[r2SCAN+rVV10] monoclinic Gd3BiO3 (100)/cubic BaO (100) interface: work of separation = 0.811 J/m², shortest distance across = 2.19 Å, interface dipole = 2.42 eV
[r2SCAN+rVV10 with HSE06 band edges] cubic RbI (110)/monoclinic Cu2SnS3 (010) heterointerface: valence offset (film less substrate) = -1.80 eV, conduction offset (film less substrate) = 2.20 eV